| Formula | Space group | Functional | Result |
|---|---|---|---|
| Cs2CaNb6Cl18 | R-3 | r²SCAN+rVV10 | mean Bader atomic volume of cesium 34.6 Å^3; mean Bader atomic volume of calcium 13.4 Å^3; mean Bader atomic volume of niobium 13.8 Å^3; mean Bader atomic volume of chlorine 27.3 Å^3 |
| YSc4S6 | Cmcm | r2SCAN | mean Bader atomic volume of yttrium 14.5 Å^3; mean Bader atomic volume of scandium 10.6 Å^3; mean Bader atomic volume of sulfur 25.8 Å^3 |
| KYNb6F18 | R3 | r2SCAN | mean Bader atomic volume of potassium 20.1 Å^3; mean Bader atomic volume of yttrium 12.5 Å^3; mean Bader atomic volume of niobium 12.4 Å^3; mean Bader atomic volume of fluorine 15.3 Å^3 |
| Rb2GaBS4 | Fddd | r²SCAN+rVV10 | mean Bader atomic volume of rubidium 28.3 Å^3; mean Bader atomic volume of gallium 12.7 Å^3; mean Bader atomic volume of boron 4.1 Å^3; mean Bader atomic volume of sulfur 33.1 Å^3 |
| La6MgAl5 | Cmmm | r2SCAN | mean Bader atomic volume of lanthanum 26.3 Å^3; mean Bader atomic volume of magnesium 19.5 Å^3; mean Bader atomic volume of aluminum 32.4 Å^3 |
| Ca2CoIn8 | P4/mmm | r2SCAN | mean Bader atomic volume of calcium 14.1 Å^3; mean Bader atomic volume of cobalt 16.3 Å^3; mean Bader atomic volume of indium 26.8 Å^3 |
| Sr2Ag4AlSn3 | P-4m2 | r2SCAN | mean Bader atomic volume of strontium 20.4 Å^3; mean Bader atomic volume of silver 25.3 Å^3; mean Bader atomic volume of aluminum 17.9 Å^3; mean Bader atomic volume of tin 28.1 Å^3 |
| La2TiVN5 | Cmc21 | r2SCAN | mean Bader atomic volume of lanthanum 18.0 Å^3; mean Bader atomic volume of titanium 8.0 Å^3; mean Bader atomic volume of vanadium 7.7 Å^3; mean Bader atomic volume of nitrogen 14.2 Å^3 |
| caledonite Pb5Cu2(CO3)(SO4)3(OH)6 | - | r²SCAN+U+rVV10 | mean Bader atomic volume of lead 22.3 Å^3; mean Bader atomic volume of copper 9.5 Å^3; mean Bader atomic volume of hydrogen 1.8 Å^3; mean Bader atomic volume of carbon 3.4 Å^3; mean Bader atomic volume of sulfur 3.6 Å^3; mean Bader atomic volume of oxygen 14.6 Å^3 |
| KGa(SeO4)2 | C2/m | r2SCAN | mean Bader atomic volume of potassium 20.1 Å^3; mean Bader atomic volume of gallium 6.8 Å^3; mean Bader atomic volume of selenium 8.3 Å^3; mean Bader atomic volume of oxygen 15.8 Å^3 |
| NbGa2Al | I-4m2 | r2SCAN | mean Bader atomic volume of niobium 16.9 Å^3; mean Bader atomic volume of gallium 17.3 Å^3; mean Bader atomic volume of aluminum 11.1 Å^3 |
| Ti3WC4 | I4/mmm | r2SCAN | mean Bader atomic volume of titanium 7.7 Å^3; mean Bader atomic volume of tungsten 11.2 Å^3; mean Bader atomic volume of carbon 11.6 Å^3 |